Simulation summary

compound; symmetry; case; functional; remark; WF [eV]
HfS2Se2V; -; neutral point defect v(V) in a sheet, 36-atom simulation cell; HSE12; doubtful: this k-mesh is coarse for a metal; 6.14
CoGe3La; I4mm, #107; (100) facet, 6.5 Å slab; HSE06; -; 4.03
ordered HfS0.5Te1.5; C2/m, #12; two-dimensional crystal, 3-layer; rVV10; -; 4.92
Pd7AlGe2; I4/mmm; (100) surface, 6.0 Å film; HISS; -; 4.77
MgAg2TeSe4; Imma; (110) surface, 11.1 Å film; PBEsol; -; 4.95
Al2B2Fe3; Cmmm, #65; (100) facet, 4.3 Å slab; HSE06; doubtful; 4.22
Pd2Bi; P-62m; (10-10) surface, 13.3 Å film; HSEsol; -; 4.50
ZrSbSe; Immm; (100) surface, 5.6 Å film; TASK; -; 2.96
Si4W3; I4/mmm, #139; (100) facet, 7.9 Å slab; v2-sregTM; -; 4.64
TeSe2; -; Cl substituting for Se in a sheet, 1 in 24; r²SCAN+rVV10; doubtful; 4.73
Ba3In2Ge2; Immm; (100) surface, 11.2 Å film; MS-B86bl; -; 2.92
S8SnTaW2; Cm, #8; two-dimensional crystal, 2-layer; r²SCAN+SOC; -; 5.95
RuNi4Al5; C2/m; (110) surface, 7.7 Å film; r2SCAN; -; 4.63
AuMg4PtRh2; R-3m, #166; (10-10) facet, 3.8 Å slab; r²SCAN+SOC; -; 3.77
LiPbRhZr; F-43m, #216; (110) facet, 11.5 Å slab; PBEsol; -; 3.36
TaCu; P4/nmm; (101) surface, 10.4 Å film; HSE03; -; 4.51